Computed values

Q: What does r²SCAN+SOC give for rhombohedral Sr-Pd-Ga compound SrPd2Ga (space group R-3m, No. 166)?
A: The density of states within about 0.2 eV of the Fermi level is 0.432 states/eV per atom and the mean Fermi velocity is 6.566 10⁵ m/s.

Task: estimate the optB86b-vdW result for Cu3Mn (space group R-3m) (remark: not the ground state).
Answer: density of states within about 0.2 eV of the Fermi level 0.632 states/eV per atom, mean Fermi velocity 3.686 10⁵ m/s, spin polarisation near the Fermi level -39.12 % and largest spin moment on one atom 3.340 μB

Q: What does HSE06 give for Ta5W4 (space group P-3m1)?
A: The density of states within about 0.2 eV of the Fermi level is 0.649 states/eV per atom.

Task: estimate the TM result for cubic Hf-Zr-Mn compound HfZrMn4 (space group F-43m, No. 216) (+1% uniaxial strain parallel to [110]).
Answer: density of states within about 0.2 eV of the Fermi level 0.914 states/eV per atom, spin polarisation near the Fermi level 40.27 % and largest spin moment on one atom 1.129 μB

Task: estimate the r²SCAN+SOC result for tetragonal barium copper tin germanide (BaCuSnGe2) (space group I4mm, No. 107).
Answer: density of states within about 0.2 eV of the Fermi level 0.260 states/eV per atom

Q: What does mBEEF give for HgZnSn2Bi4 (space group I-4)?
A: The density of states within about 0.2 eV of the Fermi level is 0.131 states/eV per atom.

Q: What does LAK give for rhombohedral Si1 Sn1 (space group R-3m, No. 166) (+1% uniaxial strain parallel to [0001])?
A: The density of states within about 0.2 eV of the Fermi level is 0.166 states/eV per atom and the mean Fermi velocity is 4.470 10⁵ m/s.

Task: estimate the PBEsol result for tetragonal Zr-Au-Zn compound Zr2AuZn (space group P4/mmm, No. 123).
Answer: density of states within about 0.2 eV of the Fermi level 0.973 states/eV per atom, mean Fermi velocity 3.558 10⁵ m/s, shear modulus (Hill average) 33.05 GPa, Young's modulus (Hill average) 91.06 GPa, elastic constant C11 133.8 GPa and elastic constant C12 108.7 GPa

Task: estimate the PBEsol result for Sc2Pd2Zn (space group Immm).
Answer: density of states within about 0.2 eV of the Fermi level 0.669 states/eV per atom, shear modulus (Hill average) 36.46 GPa, Young's modulus (Hill average) 99.09 GPa, Drude plasma energy (mean over directions) 4.207 eV, resistivity times mean free path, ρλ (mean over directions) 12.66 10⁻¹⁶ Ω m² and Poisson's ratio (Hill average) 0.359

Task: estimate the PBEsol result for tetragonal Ge1 Si1 W1 (space group P4/mmm, No. 123).
Answer: density of states within about 0.2 eV of the Fermi level 0.188 states/eV per atom, shear modulus (Hill average) 170.1 GPa, Young's modulus (Hill average) 402.2 GPa, elastic constant C11 388.3 GPa, elastic constant C12 132.2 GPa and elastic constant C13 99.83 GPa

Q: What does optB88-vdW give for hexagonal Ti-Ta-Cu compound Ti2TaCu6 (space group P6/mmm, No. 191)?
A: The density of states within about 0.2 eV of the Fermi level is 0.549 states/eV per atom.

Q: What does LDA give for tetragonal Ba-In compound Ba2In (space group I4/mcm, No. 140)?
A: The density of states within about 0.2 eV of the Fermi level is 1.080 states/eV per atom.

Task: estimate the MS-PBEl result for monoclinic chromium tantalum carbide (Cr2Ta2C3) (space group C2/m, No. 12) (biaxially strained by +3% in the (010) plane, cell otherwise fixed).
Answer: density of states within about 0.2 eV of the Fermi level 0.489 states/eV per atom

Task: estimate the PBEsol result for MnP-type platinum monosilicide.
Answer: density of states within about 0.2 eV of the Fermi level 0.225 states/eV per atom, shear modulus (Hill average) 76.17 GPa, Young's modulus (Hill average) 202.4 GPa, Poisson's ratio (Hill average) 0.329, longitudinal speed of sound in a polycrystal 4.897 km/s and transverse speed of sound in a polycrystal 2.474 km/s

Task: estimate the PBEsol+SOC result for orthorhombic Ca-Ir-Cu compound CaIrCu (space group Imma, No. 74).
Answer: density of states within about 0.2 eV of the Fermi level 0.703 states/eV per atom

Task: estimate the PBEsol result for orthorhombic Ag-Cu-Ga compound AgCuGa2 (space group Pmm2, No. 25).
Answer: density of states within about 0.2 eV of the Fermi level 0.260 states/eV per atom, mean Fermi velocity 8.767 10⁵ m/s, shear modulus (Hill average) 18.75 GPa, Young's modulus (Hill average) 52.94 GPa, Drude plasma energy (mean over directions) 7.007 eV and resistivity times mean free path, ρλ (mean over directions) 10.71 10⁻¹⁶ Ω m²